When intermetallic Mg₆La₄CuAg (Fmm2) is calculated with rSCAN (remark: doubtful: it includes the strain energy of another functional's geometry), the excess enthalpy over a mechanical mixture of Pmm2 Mg₃La₂Ag and Pmm2 Mg₃La₂Cu is 1.985 meV/atom.